Q: What does HSE06 give for PbGaF7 [P21]?
A: The computed band gap is 3.29 eV.

Q: What does r²SCAN+rVV10 give for Er2RhSi3 [C2221] (remark: 4f levels left out)?
A: The computed band gap is 0.00 eV.